Within DFT-r2SCAN, Sr$_{4}$Ag$_{6}$AlGaSn$_{8}$ [I$\bar{4}$2m] (remark: doubtful: the cell and its end members may not have kept one structure) is found to have an E$_{mix}$ (ref. Sr$_{2}$Ag$_{3}$AlSn$_{4}$ and Sr$_{2}$Ag$_{3}$GaSn$_{4}$, both P$\bar{4}$m2) of 0.193 meV per atom.